{"formula": "As16S17", "sg": "P1, no. 1", "xc": "r2SCAN+rVV10", "shear modulus [GPa]": 3, "Young's modulus [GPa]": 9}
{"formula": "BaPdS2", "sg": "Cmcm", "xc": "HSE06+D3", "calculated least direct gap [eV]": 1.12, "density [g/cm³]": 5.26, "energy above competing phases [meV/atom]": 22}
{"formula": "Ba2IrAu", "sg": "P21/m", "xc": "DFT-r2SCAN", "net magnetic moment [μB/atom]": 0.00}
{"formula": "Sc5AgS8", "sg": "F-43m, no. 216", "xc": "DFT-r2SCAN", "density [g/cm³]": 3.17, "energy above competing phases [meV/atom]": 31, "cohesive energy [eV/atom]": 5.28}